heavily Cd-doped GaN (P6₃mc) at a doping level of 9.2×10²⁰ cm⁻³ (2.08% of Ga replaced), neutral dopants in a periodic supercell, undoped r2SCAN lattice parameters, without SOC by DFT (r2SCAN) (remark: not checked against measurements; the mass is rough, as the band is strongly mixed) -> band velocity relative to the undoped band's (corrected for the array's band folding, at the Fermi surface) 0.76
clean Ru(0001) surface, surface Ru atom (bonded to H and 9 Ru, and to C of the adsorbate; level with the adsorbate-free surface's top heavy atom; one of 5 alike) beside intact adsorbed (2,4-dimethylpentadienyl)(ethylcyclopentadienyl)ruthenium, adsorbed at a surface density of 0.99 × 10¹⁴ per cm² by r2SCAN ΔSCF on r2SCAN+rVV10 geometries (remark: its lab check passed, but had no case like this; partly dissociated, with a bond stretched by over 18%) -> core-level Ru 3d5/2 binding energy (from the Fermi level, calibrated to one measured line) 279.76 eV, core-level Ru 3d5/2 binding-energy shift (relative to the substrate's own line) -0.24 eV, initial-state part of the Ru 3d5/2 shift (relative to the substrate's own line) -0.20 eV, final-state (screening) part of the Ru 3d5/2 shift (relative to the substrate's own line) -0.04 eV
MoO2Cl2 adsorbed on bare Cu(100), coverage 0.99 per nm², reacted: split into MoO2Cl (on Cu) and Cl (on Cu), 1 Mo-Cl bond opened by vdW-DF2 (remark: the same calculation in r2SCAN+rVV10 missed its lab check; other products may be lower) -> reactive adsorption energy from the gas (negative if exothermic) -1.00 eV
Si-doped tetragonal HfO₂ (P42/nmc) with 6.25% of the cation sites substituted, epitaxially strained to the (001) plane of the polar phase at +1% biaxial strain, in its own lowest-energy orientation, single Hf₃₀Si₂O₆₄ SQS by DFT (PBEsol) (remark: the same calculation in r2SCAN+rVV10 missed its lab check; the polar phase is strongly distorted; the tetragonal cell is distorted, and is tetragonal only on average) -> energy relative to the polar Pca21 film -15.5 meV per formula unit
gaseous NiI2, name: nickel diiodide by ωB97M-V//ωB97X-D3(BJ) (remark: not a one-electron transition, so may not be a spectrum's first strong band) -> change in the anion's energy on relaxing from the neutral's geometry -0.04 eV
beta-Ga2O3 in C2/m, vacancy of O, charge +1, spin 1/2, on the O site with 3 Ga at a mean 1.91 Å, about Cs symmetry, nucleus: O with 3 Ga at 1.85 to 1.90 Å, 3.47 Å from the atom with the most spin, mean of 2 alike by r2SCAN on HSE06 geometries (remark: this charge is never the stable one) -> quadrupole coupling eQVzz/h of ¹⁷O 6.88 MHz, net spin on the atom (in its Voronoi cell) 0.019 electrons
cubic diamond (C), W in an interstitial position by DD-RSH-CAM -> distance from the W atom to its nearest neighbour, C (charge +2) 1.83 Å, distance from the W atom to its nearest neighbour, C (charge +1) 1.82 Å, distance from the W atom to its nearest neighbour, C (charge 0) 1.74 Å, distance from the W atom to its nearest neighbour, C (charge -1) 1.87 Å
hydroxylated (101) surface of α-cristobalite SiO₂, 4.9 OH nm⁻², all single silanols, reaction O-Mg(C5H5)* + H2O + H2O → O-Mg(OH)* + CpH + H2O (co-reactant's ligand exchange; following O-H* + MgCp2 → O-Mg(C5H5)* + CpH; the grafted Mg is bonded to one O and one OH of the surface), 1.63 nm² simulation cell by transition-state theory on ωB97M-V//r2SCAN+rVV10 (remark: r2SCAN+rVV10 missed its lab check on barriers; the products lie above the transition state) -> log10 of the rate constant of crossing the barrier in s⁻¹ (from the adsorbed state, 100 °C) -5.0, log10 of the rate constant of crossing the barrier in s⁻¹ (from the adsorbed state, 200 °C) -1.3, log10 of the rate constant of crossing the barrier in s⁻¹ (from the adsorbed state, 300 °C) 1.0, log10 of the rate constant of crossing the barrier in s⁻¹ (from the adsorbed state, 400 °C) 2.7
HfO₂ in #14, shear along [001] on (110) with the remaining stresses relaxed, baddeleyite cell with a < b < c and β = 100° by RPBE (remark: not checked against measurements) -> engineering shear strain at the peak stress 10.5 %
Rh(cyclo[CH2CHCHCHCHCH])(EtCp) adsorbed on Rh(211) by rev-vdW-DF2 (remark: a bond is so stretched that an adsorbate may be little more than its pieces; some starts fell apart, so it may be short-lived) -> net Bader charge on the adsorbate -0.24 e, work function change on adsorption (one adsorbate per 1.78 nm²) -1.01 eV, highest harmonic wavenumber of the adsorbate 3103 cm-1
a-InGaZnO₄ cooled at a rate of 270 × 10¹² K/s, In atom (bonded to 6 O; 3.56 Å from the defect) at interstitial H (charge -1; as H on metal; nearest metals Zn at 1.7 Å, In at 1.8 Å, Zn at 2.9 Å, Ga at 3.2 Å and In at 3.4 Å) by DFT (r2SCAN) (remark: such values missed their lab check, which had only other elements; a learned potential made the glass; usually not the lowest form at this charge; includes a lasting rearrangement of the glass; the sign means little, as η is near 1) -> quadrupole coupling C_Q of ¹¹⁵In -179 MHz, field-gradient asymmetry η 0.91
beta-Si₃N₄ in #176, Zn in an interstitial position, defect charge +2, concentration 1e20 cm⁻³, carrier-phonon scattering not included by HSE06 (partly with r2SCAN force constants) + T-matrix and Boltzmann transport (remark: the same calculation in r2SCAN missed its lab check on dopants that give free carriers; the defect's scattering is probably a little low; this method makes the pure crystal's conductivity far too high; rough, as an atom is too loosely held to be harmonic) -> mean phonon-defect scattering rate (2 THz) 0.87 ns⁻¹, mean phonon-defect scattering rate (3 THz) 6.8 ns⁻¹, mean phonon-defect scattering rate (4 THz) 89 ns⁻¹, mean phonon-defect scattering rate (6 THz) 44 ns⁻¹, mean phonon-defect scattering rate (8 THz) 48 ns⁻¹, mean phonon-defect scattering rate (12 THz) 51 ns⁻¹
rupture of the Si–N linkage of SiF₃-NHSiH₃, a molecular model of silicon nitride, by HF together with H₃PO₄ in aqueous medium, with 3 extra water molecules treated explicitly, 1 mol L⁻¹ preassembled etchant, via an associative pathway by ωB97M-V/SMD//B3LYP-D4 (remark: this method missed its lab check; the change with temperature is unreliable; rough, as its top isn't a saddle; ωB97M-V's Si-N barriers are far below those from measured etch rates) -> Gibbs energy barrier at 80 °C (largest rise from the reactants or any minimum reached first, even off the path) 53.1 kJ/mol, log10 of the Eyring rate per bond in s⁻¹ (80 °C, 1 mol/L of preassociated etchant) 5.0, Gibbs energy barrier at 160 °C (largest rise from the reactants or any minimum reached first, even off the path) 59.4 kJ/mol, log10 of the Eyring rate per bond in s⁻¹ (160 °C, 1 mol/L of preassociated etchant) 5.8
aqueous half-reaction [MoCl3(OH)2(H2O)]⁻ + H⁺ + e⁻ ⇌ [MoCl3(OH)(H2O)2]⁻ by PBE0-D3(BJ)/SMD//B3LYP-D4 with 12 explicit outer waters (remark: the method's mean absolute error on like measurements is 0.19 V) -> standard reduction potential vs SHE 0.29 V
a-InGaZnO (In:Ga:Zn = 1:4:1), Ga atom (bonded to 5 O; 3.64 Å from the defect) at interstitial H (charge -1; as H on metal; nearest metals Zn at 1.6 Å, Ga at 1.8 Å, Ga at 2.7 Å, Ga at 3.4 Å and Ga at 3.4 Å) by DFT (r2SCAN) (remark: not checked against measurements; a learned potential made the glass; usually not the lowest form at this charge; without the cell's charged background, about 0.2 eV higher per unit of positive charge; with the core hole its sign may differ) -> initial-state Ga 1s binding-energy shift (relative to its element's mean in the defect-free film) 0.14 eV, initial-state Ga 1s binding-energy shift (relative to the same atom without the defect) -0.10 eV
4H-SiC in P63mc, Y on Si's site, 4H polytype, charge -1, on the Si site with 4 C at 1.88 to 1.89 Å, atom: C with 3 Si at 1.81 to 1.82 Å and 1 Y at 2.22 Å, 2.2 Å from the defect by DFT (r2SCAN) -> Bader charge of C (ground state) -2.67 e, change in the Bader charge of C (from the perfect crystal) 0.06 e
clean (010)-oriented NiSi surface (Pnma convention, b shorter than a and c), Cl atom (bonded to Si, and to Ni of the surface; one of 2 alike) of intact adsorbed SiH2Cl2, adsorbed at a surface density of 0.89 × 10¹⁴ per cm² by r2SCAN+rVV10 (remark: the thin slab distorts; the surface is metastable, as it has a lower form; at best metastable, as a reacted form is lower) -> bond length Cl-Si 2.29 Å, bond length Cl-Ni (to the surface) 2.33 Å, height above the adsorbate-free surface's top heavy atom 2.3 Å
gas-phase dissociative electron attachment e⁻ + MoMeF2 → MoF2 + CH3⁻ by ωB97M-V//ωB97X-D3(BJ) (remark: not checked against measurements) -> thermochemical threshold energy at 0 K 2.59 eV
clean W(110) surface, reaction Mo(CO)6 → Mo(CO)5* + CO* at a full inhibitor layer of trimethoxy(propyl)silane (bound by Si(nPr)(OMe)3 → SiC5H13O2* + CH2O* + ½ H2; 2.0 per nm²), less one molecule per cell,, 1.48 nm² supercell, gas pressure 10 Pa by transition-state theory on optB88-vdW//r2SCAN+rVV10 (remark: not checked against measurements; from a constrained structure, not a true saddle; the reference layer relaxed to a lower form; with estimated vibrations) -> log10 of the reverse rate constant in s⁻¹ (250 °C) 9.2, log10 of the reaction probability per collision (250 °C) 0.0
a-Al₂O₃ slab with 7.2 surface OH per nm², reaction MoOF4 → MoOF3* + F* at a full inhibitor layer of (dimethylamino)trimethylsilane (bound by SiMe3(NMe2) + H* → SiC3H9* + C2H7N; 2.7 per nm²), 1.11 nm² supercell, gas pressure 10 Pa by transition-state theory on HSE06-D3(BJ)//r2SCAN+rVV10 (remark: not checked against measurements; from a constrained structure, not a true saddle; one patch of a glass that a learned potential made; the slab has a lower form; with estimated vibrations) -> log10 of the rate constant of the reaction from the adsorbed state in s⁻¹ (400 °C) 4.1
PtAl in #198, Pt–Al vacancy pair by DFT (PBEsol) (remark: not checked against measurements) -> binding energy (positive if they attract) (Al vacancy and Pt vacancy) 0.30 eV
zinc-blende GaAs, Cl-for-As substitution, defect charge +2, concentration 1e20 cm⁻³, carrier-phonon scattering not included by r2SCAN + T-matrix and Boltzmann transport (remark: this method missed its lab check on dopants that give free carriers; the defect's scattering is probably a little low; rough, as a distortion around the defect is nearly unstable) -> mean phonon-defect scattering rate from the force-constant change alone (0.5 THz) 0.18 ns⁻¹, mean phonon-defect scattering rate from the force-constant change alone (1 THz) 5.4 ns⁻¹, mean phonon-defect scattering rate from the force-constant change alone (1.5 THz) 190 ns⁻¹, mean phonon-defect scattering rate from the force-constant change alone (2 THz) 25 ns⁻¹, mean phonon-defect scattering rate from the force-constant change alone (3 THz) 28 ns⁻¹, mean phonon-defect scattering rate from the force-constant change alone (4 THz) 120 ns⁻¹
Ru(0001) surface covered by disordered RuO₂ with 3.8 OH/nm² (Ru native-oxide model), reaction O-H* + Ru(tmm)(CO)3 → O-Ru(CO)3(tmm·H)* (Ru(tmm)(CO)3 = tricarbonyl(trimethylenemethane)ruthenium) at a full inhibitor layer of (dimethylamino)trimethylsilane (bound by SiMe3(NMe2) + H* → SiC3H9* + C2H7N; 2.5 per nm²), less one molecule per cell,, 1.57 nm² supercell, gas pressure 10 Pa by transition-state theory on optB88-vdW//r2SCAN+rVV10 (remark: not checked against measurements; its electronic state is in doubt; one patch of a glass that a learned potential made; other bonds change too; with estimated vibrations) -> log10 of the rate constant of the reaction from the adsorbed state in s⁻¹ (250 °C) 0.7
ordered Hf₀.₅Zr₀.₅O₂ in #7, C-F pair (C_O–F_O), polar orthorhombic phase, alternating Hf and Zr (001) planes, charge state -3, at the O site coordinated by 2 Hf (2.12–2.24 Å) and 2 Zr (2.15–2.26 Å) and the O site coordinated by 2 Hf (2.04–2.13 Å) and 1 Zr (2.17 Å) by DFT (r2SCAN) (remark: such values missed their lab check, which had only other elements) -> initial-state Zr 3d binding-energy shift from the perfect crystal (one atom 2.5 Å from the defect's centre) -1.91 eV, initial-state Zr 3d binding-energy shift from the perfect crystal (one atom 3.0 Å from the defect's centre) -0.40 eV, initial-state Zr 3d binding-energy shift from the perfect crystal (one atom 3.7 Å from the defect's centre) -1.19 eV, initial-state Zr 3d binding-energy shift from the perfect crystal (one atom 4.0 Å from the defect's centre) -0.81 eV
reaction SiC* → C* + Si* on Al-terminated θ-CuAl2(001) by harmonic transition-state theory on rev-vdW-DF2 (remark: this method missed its lab check on barriers; the saddle has no imaginary mode on a rigid slab) -> log10 of the forward rate constant in s⁻¹ (200 °C) 7.0, log10 of the forward rate constant in s⁻¹ (300 °C) 7.9, log10 of the forward rate constant in s⁻¹ (400 °C) 8.6, log10 of the backward rate constant in s⁻¹ (300 °C, per site at unit coverages) 4.7
gaseous RuOBr3⁻, singlet, anion of: tribromooxoruthenium by ωB97X-D3(BJ) -> Ru-O distance 1.628 Å, Ru-Br distance (center to ligand) 2.413 Å, Br-Ru-Br angle 100 degrees, Br-Ru-O angle 118 degrees
the gas-phase dissociative ionization e⁻ + InH(OH)2 → InH(OH)⁺ + OH + 2 e⁻ by r2SCAN-D4//ωB97X-D3(BJ) (remark: not checked against measurements) -> thermochemical threshold energy at 0 K 10.80 eV
Na₂Si₂O₅ glass, reaction Na-O + H2O → Na-OH + H-O of one molecule with one Na-O bond, at one 2.48 Å bond picked for a low transition state, with the attacked Na bonded to 4 O, and the leaving O to 1 Si and 3 Na at angles of 96°, 120° and 121° to the bond, with the molecule beside it, before it reacts by r2SCAN+rVV10 (remark: a learned potential made the glass; other bonds change too) -> distance from the attacked Na to the leaving O 2.56 Å, distance from the attacked Na to the molecule's O 2.74 Å, distance from the molecule's O to the transferred H 1.02 Å, distance from the leaving O to the transferred H 1.53 Å
gaseous CoFCl2, name: dichlorofluorocobalt by ωB97X-D3(BJ) -> Co-F distance 1.722 Å, Co-Cl distance (center to ligand) 2.084 Å, Cl-Co-Cl angle 119 degrees, Cl-Co-F angle 121 degrees
TaSi2 in P6222, Zn on Ta's site, rich limits set by the pure elements or spontaneous vacancies, ignoring other compounds by optB86b-vdW on r2SCAN geometries (remark: not checked against measurements) -> solution energy (Ta-rich, Zn from bulk Zn) 3.54 eV, solution energy (Si-rich, Zn from bulk Zn) 2.18 eV
an isolated pair of neutral Ge and Kr atoms, lowest electronic state found, head-on collision, by centre-of-mass energy by scalar-relativistic LDA (remark: not checked against measurements) -> distance of closest approach (at 1000 eV) 0.608 Å, distance of closest approach (at 3000 eV) 0.4224 Å
amorphous In-Ga-Zn oxide (In:Ga:Zn = 2:1:1), O atom (bonded to 2 In, 1 Ga and 1 Zn at 1.92 to 2.33 Å), defect-free, quenched sample 6 by HSE06 on r2SCAN geometries (remark: such values missed their lab check; a learned potential made the glass) -> quadrupole coupling C_Q of ¹⁷O 2.73 MHz